r2SCAN gives BaTa2O6 (barium tantalum oxide) (Pbam) a net magnetic moment μ of 0.00 μB/atom. r2SCAN gives La2B3C2 (Cmmm) a net magnetic moment μ of 0.00 μB/atom. r²SCAN+rVV10 predicts that Zn2Si2SbAs3 (C2) has a net magnetic moment μ of 0.00 μB/atom. r2SCAN predicts that Ga2Ge2O7 (C2/c) has a net magnetic moment μ of 0.00 μB/atom. r2SCAN gives ZnAlON (Pca21) a net magnetic moment μ of 0.00 μB/atom. r2SCAN gives WCrB2 (tungsten chromium boride) (Amm2) a net magnetic moment μ of 0.00 μB/atom. optB86b-vdW gives NaAg2Te2 (P-3m1) a net magnetic moment μ of 0.00 μB/atom. r²SCAN+rVV10 gives Cu2ZnSiTe2Se2 (Fmm2) a net magnetic moment μ of 0.00 μB/atom.